DFT results

Q: What does r²SCAN give for O vacancy with 2 added H atoms near the amorphous HfO2/amorphous In3GaZn2O8 interface (0.0 Å into the a-HfO2 from interface 2) (remark: one site in one model; one charge is only metastable; includes a wider rearrangement of the stack; the same calculation in HSE06 missed its lab check)?
A: The transition level above valence band of amorphous In3GaZn2O8 (+2/0) is 2.45 eV.

Task: estimate the TASK result for an O vacancy with added S near the interface of amorphous Al2O3 on amorphous In3GaZn2O8 (0.4 Å into the amorphous In3GaZn2O8 from interface 1) (remark: one site in one model; the passivant doesn't stay bonded at the defect; includes a wider rearrangement of the stack; an unsure charge correction; the same calculation in HSE06 missed its lab check).
Answer: transition level above valence band of amorphous In3GaZn2O8 (+4/+2) 1.00 eV